Simulation summary

crystal; space group; case; theory; result
IMgSbSe₂; C2/m; -1.6% uniaxial strain along [100]; MACE-MPA-0 (machine-learned potential); "elastic strain energy 0.769 meV per atom; uniaxial stress (tension positive) -0.535 GPa"
Y3Co2Ga; P4/mmm; -; r2SCAN; atomic volume 21 Å^3/atom
LaSc2NS2; P-3m1; -; HISS; theoretical E_gap 0.0 eV
CSi₅; P3m1; at 6 GPa; HSEsol; electronic DOS in a window of about ±0.2 eV centered on the Fermi energy 0.065 states/eV per atom